Calculated properties

According to r2SCAN+rVV10, HfInBiSe (space group Cm) has a theoretical density of 9.68 g/cm3, an E_compound − E_competing phases of 62 meV/atom, an E_coh per atom of 4.29 eV atom⁻¹ and a D(EF) of 0.28 per eV per atom.
At the r2SCAN+rVV10 level, InC (space group F-43m) shows a theoretical density of 6.29 g/cm3, an E_compound − E_competing phases of 1332 meV/atom, an E_coh per atom of 3.85 eV atom⁻¹ and a D(EF) of 0.68 per eV per atom.
According to r2SCAN+rVV10, AgCu2AsO4 (space group P1) has a theoretical density of 6.34 g/cm3 and an E_compound − E_competing phases of 46 meV/atom.
According to r2SCAN+rVV10, WO2 (tungsten dioxide) (space group P63/mmc) has a theoretical density of 10.55 g/cm3, an E_compound − E_competing phases of 55 meV/atom and an E_coh per atom of 6.79 eV atom⁻¹. In experiments on WO2 (P21/c), the cohesive energy is 6.63 eV per atom (atomization enthalpy at 298 K, from measured heats, thermochemical cycle). In experiments on WO2 (monoclinic, P21/c), the density is 10.82 g/cm³ (X-ray density).
At the r2SCAN+U level, NiTiMoO6 (space group Cm) shows a theoretical density of 4.77 g/cm3 and an E_compound − E_competing phases of 110 meV/atom.
According to r²SCAN, MnFeGe2 (space group Cmmm) has a theoretical density of 7.17 g/cm3, an E_compound − E_competing phases of 54 meV/atom, an E_coh per atom of 3.98 eV atom⁻¹ and a D(EF) of 0.40 per eV per atom.
According to r²SCAN, Rb2FeAl3 (space group C2/m) has a theoretical density of 2.20 g/cm3, an E_compound − E_competing phases of 86 meV/atom, an E_coh per atom of 2.89 eV atom⁻¹ and a D(EF) of 0.39 per eV per atom.
According to r²SCAN, SrCaNd2Co4 (space group Pm) has a theoretical density of 5.22 g/cm3, an E_compound − E_competing phases of 74 meV/atom and a D(EF) of 0.62 per eV per atom.
At the r²SCAN level, Ti5Fe6Ga (space group Cmmm) shows a theoretical density of 7.17 g/cm3, an E_compound − E_competing phases of 73 meV/atom, an E_coh per atom of 4.73 eV atom⁻¹ and a D(EF) of 0.32 per eV per atom.
According to r²SCAN, Mn2NiCu5 (space group P4/mmm) has a theoretical density of 8.35 g/cm3, an E_compound − E_competing phases of 54 meV/atom, an E_coh per atom of 3.86 eV atom⁻¹ and a D(EF) of 0.40 per eV per atom.
At the r²SCAN level, ZnO (zinc oxide) (space group F-43m) shows a theoretical density of 5.73 g/cm3 and an E_coh per atom of 3.78 eV atom⁻¹. Experiment gives ZnO (P63mc) a cohesive energy of 728.18 kJ/mol (standard enthalpy of atomisation at 298 K). Experiment gives ZnO (zincite, P63mc) a density of 5.6 g/cm³.
According to r²SCAN, NaY4Co5C5 (space group P42/m) has a theoretical density of 5.27 g/cm3, an E_compound − E_competing phases of 197 meV/atom, an E_coh per atom of 5.41 eV atom⁻¹ and a D(EF) of 0.54 per eV per atom.
At the r²SCAN level, SrCaCoN2 (space group C2/m) shows a theoretical density of 4.17 g/cm3, an E_compound − E_competing phases of 42 meV/atom and an E_coh per atom of 4.35 eV atom⁻¹.
According to r2SCAN+U, Ni3TiO5 (space group C2/m) has a theoretical density of 5.54 g/cm3 and an E_compound − E_competing phases of 76 meV/atom.
At the r2SCAN+rVV10 level, ZnB4Sb3 (space group P1) shows a theoretical density of 5.61 g/cm3, an E_compound − E_competing phases of 39 meV/atom, an E_coh per atom of 4.39 eV atom⁻¹ and a D(EF) of 0.04 per eV per atom.
According to r2SCAN+U, CuNiPtO4 (space group P4122) has a theoretical density of 8.43 g/cm3 and a D(EF) of 0.086 per eV per atom.
According to r²SCAN, Ag4Cu5O10 (space group P-1) has a theoretical density of 6.51 g/cm3, an E_compound − E_competing phases of 43 meV/atom, an E_coh per atom of 3.59 eV atom⁻¹ and a D(EF) of 0.39 per eV per atom.
At the r²SCAN level, V2NiH6 (space group C2/m) shows a theoretical density of 4.91 g/cm3, an E_compound − E_competing phases of 50 meV/atom, an E_coh per atom of 3.25 eV atom⁻¹ and a D(EF) of 0.24 per eV per atom.
According to r2SCAN+rVV10, BiS2 (bismuth disulfide) (space group C2/m) has a theoretical density of 6.30 g/cm3 and an E_coh per atom of 3.27 eV atom⁻¹.
At the r²SCAN level, In4C (space group Pmma) shows a theoretical density of 6.68 g/cm3, an E_coh per atom of 3.42 eV atom⁻¹ and a D(EF) of 0.35 per eV per atom.
According to r²SCAN, BaCa2O3 (space group Pmma) has a theoretical density of 4.56 g/cm3, an E_compound − E_competing phases of 48 meV/atom and an E_coh per atom of 5.47 eV atom⁻¹.
According to r2SCAN+U, Cs2TlFeF6 (space group Fm-3m) has a theoretical density of 5.41 g/cm3 and an E_compound − E_competing phases of -15 meV/atom.
At the r2SCAN+rVV10 level, ScAl4Bi4 (space group P1) shows a theoretical density of 7.20 g/cm3, an E_compound − E_competing phases of 78 meV/atom, an E_coh per atom of 3.40 eV atom⁻¹ and a D(EF) of 0.29 per eV per atom.
According to r2SCAN+U, CeTm2O4 (space group Pnma) has a theoretical density of 9.44 g/cm3 and an E_compound − E_competing phases of 100 meV/atom.
At the r2SCAN+rVV10 level, Zn2SeS (space group I-42d) shows a theoretical density of 4.82 g/cm3, an E_compound − E_competing phases of 5 meV/atom and an E_coh per atom of 3.18 eV atom⁻¹.
At the r²SCAN level, Ga3Ge2 (space group R-3m) shows a theoretical density of 5.33 g/cm3, an E_compound − E_competing phases of 49 meV/atom, an E_coh per atom of 3.21 eV atom⁻¹ and a D(EF) of 0.16 per eV per atom.
At the r²SCAN level, Ba2HfReN5 (space group Cmcm) shows a theoretical density of 7.85 g/cm3, an E_compound − E_competing phases of -90 meV/atom and an E_coh per atom of 5.86 eV atom⁻¹.
According to r2SCAN+rVV10, VNi3P3 (space group P21/m) has a theoretical density of 6.12 g/cm3, an E_compound − E_competing phases of 125 meV/atom, an E_coh per atom of 4.85 eV atom⁻¹ and a D(EF) of 0.52 per eV per atom.
According to r2SCAN+rVV10, La2GeTe4 (space group P-4m2) has a theoretical density of 6.61 g/cm3, an E_compound − E_competing phases of 50 meV/atom, an E_coh per atom of 4.58 eV atom⁻¹ and a D(EF) of 0.20 per eV per atom.
According to r2SCAN+U, YNiCoO4 (space group P21/m) has a theoretical density of 5.91 g/cm3.
According to r2SCAN+D4, PoTe2 (space group P-3m1) has a theoretical density of 7.17 g/cm3.
According to r²SCAN, YAgO2 (space group R-3m) has a theoretical density of 5.76 g/cm3 and an E_coh per atom of 5.65 eV atom⁻¹.